Computed values

1. B$_5$P$_2$AsSb$_2$ (C2, #5), (100) slab, 3.8 Å slab: HSE06 calculated E$_{gap}$ 0.00 eV
2. Fe$_3$Ir intermetallic (R$\bar{3}$m, #166), neutral missing Ir atom, 32-atom simulation cell: vdW-DF-C09 near-Fermi-level density of states (DOS, window half-width ≈ 0.4 eV) 0.896 states/eV per atom, spin polarization around the Fermi energy -7.90 %, net μ$_{spin}$ per cell 68.66 Bohr magnetons, maximum local spin moment 2.767 Bohr magnetons
3. Cu$_2$CdSnSTe$_3$ (Cm, #8): HSE06 calculated energy separation between the highest filled and lowest empty states 0.769 eV
4. Mn$_2$CoAl intermetallic (F$\bar{4}$3m, #216), Nb atom occupying a Co lattice site, 1 in every 8 substituted: MACE-MPA-0 (machine-learned potential) energy of substitution 1.18 eV
5. NiB (nickel boride) (C2/c, #15), neutral H at an interstitial site, 32-atom simulation cell: HSE06 near-Fermi-level density of states (DOS, window half-width ≈ 0.4 eV) 0.325 states/eV per atom
6. ZrNb$_2$MoS$_8$ (zirconium niobium molybdenum sulfide) (P3m1, #156), neutral Mo on the S site (site 4 of 8), 36-atom supercell, referenced to the pure elements: rVV10 (remark: doubtful: a label or description may not fit the structure that was computed) defect formation energy 3.60 eV
7. ThOHCl (R$\bar{3}$m, #166), 2D sheet, 1L: MACE-MPA-0+D3(BJ) (machine-learned potential) cleavage energy 0.37 J m-2
8. B19 MoIr (Pmma): PBEsol calculated E$_{gap}$ 0.00 eV; vs expt.: band gap 0 eV (a metal, no gap)
9. SrS$_3$ (strontium sulfide) (Aea2, #41), (010) slab, 12.1 Å slab: HISS ionization potential (IP) 5.86 eV
10. ZnGePAs (Cc, #9), (010) slab, 7.8 Å slab: r²SCAN+D3(BJ) calculated E$_{gap}$ 0.76 eV
11. Mg$_3$Y$_3$PtCuAl (P3, #143): r²SCAN+SOC near-Fermi-level density of states (DOS, window half-width ≈ 0.4 eV) 0.642 states/eV per atom
12. CeCr4Mn3O12 (Im-3): PBEsol (remark: not the ground state) unit cell dimension a 7.330 angstrom
13. Hf5Si3 (P63/mcm): rev-vdW-DF2 near-Fermi-level density of states (DOS, window half-width ≈ 0.4 eV) 0.490 states/eV per atom
14. Sb$_2$SSe$_2$ (C2/m, #12): rVV10 bulk modulus K 40 GPa
15. ScIn$_2$CrO$_6$ (scandium indium chromium oxide) (R3, #146), Ga atom occupying an In lattice site (site 2 of 2), 1 in every 8 substituted: r²SCAN unit cell dimension a 5.302 angstrom, c-axis length 14.12 angstrom, mean dopant-site bond length (CN = 6) 2.072 angstrom, volume change per atom -1.375 %
16. Ti$_6$Co$_7$ intermetallic (R$\bar{3}$m, #166): PBEsol+DMFT largest long-lived d-shell local moment in the paramagnetic state 0.300 Bohr magnetons, max. instantaneous d moment 1.652 Bohr magnetons, quasiparticle mass enhancement 1.409